crystal	space group	system	functional	result	experimental value
CaSbO$_3$	C2/m	with the lattice vectors of SrSbO$_3$	SevenNet-l3i5 (machine-learned potential)	isotropic shear modulus μ (Hill approximation) 41.32 GPa; Young's modulus (Voigt–Reuss–Hill average) 108.5 GPa; ν$_{VRH}$ 0.313; v$_L$ (polycrystal) 5.675 km/s; transverse wave speed c$_T$ in a polycrystalline solid 2.960 km/s; Debye temperature from elastic constants 401.8 K	-
GaIn$_4$P$_2$As$_3$	R3m	-	PET-OMat-S (machine-learned potential)	isotropic shear modulus μ (Hill approximation) 28.93 GPa; Young's modulus (Voigt–Reuss–Hill average) 73.58 GPa; elastic constant C$_{11}$ 96.49 GPa; elastic constant C$_{12}$ 33.69 GPa; elastic constant C$_{13}$ 28.77 GPa; elastic constant C$_{33}$ 107.9 GPa	-
Ta$_2$Sn	I4/mmm	-	PET-OMat-S (machine-learned potential)	isotropic shear modulus μ (Hill approximation) 80.77 GPa; Young's modulus (Voigt–Reuss–Hill average) 207.2 GPa; elastic constant C$_{11}$ 229.7 GPa; elastic constant C$_{12}$ 137.4 GPa; elastic constant C$_{13}$ 105.9 GPa; elastic constant C$_{33}$ 270.8 GPa	-
FePd3Au	Cmcm	-	EAM (force field)	isotropic shear modulus μ (Hill approximation) 49.37 GPa; Young's modulus (Voigt–Reuss–Hill average) 136.2 GPa; ν$_{VRH}$ 0.379; v$_L$ (polycrystal) 4.404 km/s; transverse wave speed c$_T$ in a polycrystalline solid 1.944 km/s; Debye temperature from elastic constants 267.7 K	-
RuCo$_7$	P$\bar{6}$m2	-	SevenNet-l3i5 (machine-learned potential)	isotropic shear modulus μ (Hill approximation) 83.64 GPa; Young's modulus (Voigt–Reuss–Hill average) 217.3 GPa; elastic constant C$_{11}$ 279.0 GPa; elastic constant C$_{12}$ 138.4 GPa; elastic constant C$_{13}$ 104.7 GPa; elastic constant C$_{33}$ 372.5 GPa	-
Hf$_3$MoC$_3$N	Amm2	-	PET-MAD-S 1.6 (machine-learned potential)	isotropic shear modulus μ (Hill approximation) 151.0 GPa; Young's modulus (Voigt–Reuss–Hill average) 373.7 GPa; ν$_{VRH}$ 0.238; v$_L$ (polycrystal) 6.024 km/s; transverse wave speed c$_T$ in a polycrystalline solid 3.534 km/s; Debye temperature from elastic constants 513.8 K	-
SrHOBr	P63mc	-	SevenNet-0 (machine-learned potential)	isotropic shear modulus μ (Hill approximation) 13.54 GPa; Young's modulus (Voigt–Reuss–Hill average) 35.54 GPa; elastic constant C$_{11}$ 59.74 GPa; elastic constant C$_{12}$ 24.47 GPa; elastic constant C$_{13}$ 17.73 GPa; elastic constant C$_{33}$ 48.37 GPa	-
C18H10Cl2O2Se2	P21/c	-	rVV10	isotropic shear modulus μ (Hill approximation) 7.08 GPa; Young's modulus (Voigt–Reuss–Hill average) 18.35 GPa; ν$_{VRH}$ 0.295	-
PdB2SiO6	R-3	-	CHGNet 0.3.0 (machine-learned potential)	isotropic shear modulus μ (Hill approximation) 41.50 GPa; Young's modulus (Voigt–Reuss–Hill average) 114.9 GPa; elastic constant C$_{11}$ 327.4 GPa; elastic constant C$_{12}$ 157.2 GPa; elastic constant C$_{13}$ 108.6 GPa; elastic constant C$_{33}$ 181.1 GPa	-
HfPtCuIn	F$\bar{4}$3m	-	SevenNet-0 (machine-learned potential)	isotropic shear modulus μ (Hill approximation) 9.58 GPa; Young's modulus (Voigt–Reuss–Hill average) 28.19 GPa; elastic constant C$_{11}$ 162.8 GPa; elastic constant C$_{12}$ 161.5 GPa; elastic constant C$_{44}$ 28.76 GPa; ν$_{VRH}$ 0.471	-
LiSr$_2$AgP$_2$	P$\bar{6}$m2	-	AM05	isotropic shear modulus μ (Hill approximation) 39.22 GPa; Young's modulus (Voigt–Reuss–Hill average) 94.81 GPa; elastic constant C$_{11}$ 126.6 GPa; elastic constant C$_{12}$ 34.75 GPa; elastic constant C$_{13}$ 26.70 GPa	-
Sr$_2$ZrSnO$_6$	C2/m	-	SevenNet-0 (machine-learned potential)	isotropic shear modulus μ (Hill approximation) 72.92 GPa; Young's modulus (Voigt–Reuss–Hill average) 187.6 GPa; ν$_{VRH}$ 0.287; v$_L$ (polycrystal) 6.555 km/s; transverse wave speed c$_T$ in a polycrystalline solid 3.585 km/s; Debye temperature from elastic constants 492.9 K	-
MoZr$_5$N$_5$	C2/m	-	PET-OMAD-S (machine-learned potential)	isotropic shear modulus μ (Hill approximation) 94.39 GPa; Young's modulus (Voigt–Reuss–Hill average) 247.0 GPa; ν$_{VRH}$ 0.308; v$_L$ (polycrystal) 6.722 km/s; transverse wave speed c$_T$ in a polycrystalline solid 3.538 km/s; Debye temperature from elastic constants 508.1 K	-
Al5As4Sb	I-4	-	PBEsol	isotropic shear modulus μ (Hill approximation) 36.79 GPa; Young's modulus (Voigt–Reuss–Hill average) 93.51 GPa; elastic constant C$_{11}$ 109.5 GPa; elastic constant C$_{12}$ 43.12 GPa; elastic constant C$_{13}$ 51.30 GPa	-
W2CoAl3	R-3m	-	SevenNet-l3i5 (machine-learned potential)	isotropic shear modulus μ (Hill approximation) 92.88 GPa; Young's modulus (Voigt–Reuss–Hill average) 247.6 GPa; elastic constant C$_{11}$ 347.0 GPa; elastic constant C$_{12}$ 187.0 GPa; elastic constant C$_{13}$ 174.5 GPa; elastic constant C$_{33}$ 472.6 GPa	-
Sc$_4$CAs$_2$	I4/mmm	-	PET-OMat-S (machine-learned potential)	isotropic shear modulus μ (Hill approximation) 47.55 GPa; Young's modulus (Voigt–Reuss–Hill average) 121.3 GPa; elastic constant C$_{11}$ 185.1 GPa; elastic constant C$_{12}$ 24.21 GPa; elastic constant C$_{13}$ 48.69 GPa; elastic constant C$_{33}$ 199.4 GPa	-
Ge4Si7C	P3m1	-	PBEsol	isotropic shear modulus μ (Hill approximation) 54.67 GPa; Young's modulus (Voigt–Reuss–Hill average) 136.4 GPa; elastic constant C$_{11}$ 157.1 GPa; elastic constant C$_{12}$ 58.59 GPa; elastic constant C$_{13}$ 43.65 GPa; elastic constant C$_{33}$ 205.8 GPa	-
Mg$_2$Hg$_2$Zn$_3$S$_7$	Cm	-	MACE-MPA-0 (machine-learned potential)	isotropic shear modulus μ (Hill approximation) 21.95 GPa; Young's modulus (Voigt–Reuss–Hill average) 58.57 GPa; ν$_{VRH}$ 0.334; v$_L$ (polycrystal) 4.415 km/s; transverse wave speed c$_T$ in a polycrystalline solid 2.205 km/s; Debye temperature from elastic constants 259.5 K	-
RbMg3CdP3	Pmm2	-	r2SCAN	isotropic shear modulus μ (Hill approximation) 17.25 GPa; Young's modulus (Voigt–Reuss–Hill average) 43.98 GPa; ν$_{VRH}$ 0.275; v$_L$ (polycrystal) 4.250 km/s; transverse wave speed c$_T$ in a polycrystalline solid 2.367 km/s	-
RuPN	P2$_1$/c	-	PET-OMat-S (machine-learned potential)	isotropic shear modulus μ (Hill approximation) 147.1 GPa; Young's modulus (Voigt–Reuss–Hill average) 361.9 GPa; maximum zone-centre vibrational frequency of the computational cell 730.2 cm⁻¹; energy relative to the Pmn21 ordering 94.81 meV per atom; ν$_{VRH}$ 0.230; v$_L$ (polycrystal) 7.813 km/s	-
germania (GeO$_2$)	Pa$\bar{3}$	-	AM05	isotropic shear modulus μ (Hill approximation) 154.0 GPa; Young's modulus (Voigt–Reuss–Hill average) 384.8 GPa; elastic constant C$_{11}$ 458.1 GPa; elastic constant C$_{12}$ 154.2 GPa; elastic constant C$_{44}$ 155.4 GPa	GeO2 (amorphous): shear modulus 18 GPa, Young's modulus 43 GPa
gallium monoxide (GaO)	P4$_1$2$_1$2	-	PBEsol	isotropic shear modulus μ (Hill approximation) 32.93 GPa; Young's modulus (Voigt–Reuss–Hill average) 88.54 GPa; elastic constant C$_{11}$ 103.6 GPa; elastic constant C$_{12}$ 83.60 GPa; elastic constant C$_{13}$ 76.69 GPa	-
ScHf$_2$In$_3$	Cmmm	-	PET-MAD-S 1.6 (machine-learned potential)	isotropic shear modulus μ (Hill approximation) 36.99 GPa; Young's modulus (Voigt–Reuss–Hill average) 95.65 GPa; ν$_{VRH}$ 0.293; v$_L$ (polycrystal) 3.621 km/s; transverse wave speed c$_T$ in a polycrystalline solid 1.960 km/s; Debye temperature from elastic constants 234.4 K	-
CsY$_2$Br$_7$	Cmmm	-	SevenNet-l3i5 (machine-learned potential)	isotropic shear modulus μ (Hill approximation) 10.75 GPa; Young's modulus (Voigt–Reuss–Hill average) 27.99 GPa; ν$_{VRH}$ 0.302; v$_L$ (polycrystal) 3.138 km/s; transverse wave speed c$_T$ in a polycrystalline solid 1.672 km/s; Debye temperature from elastic constants 166.1 K	-